DFT results

one H2O molecule on free-standing monolayer h-BN with a triangular nine-atom hole (six B and three N) whose 9 rim atoms each carry one H, in its physisorption well on the way out by r2SCAN+rVV10 => computed electronic bandgap at the Gamma point (periodic sheet, 96 atoms) 4.74 eV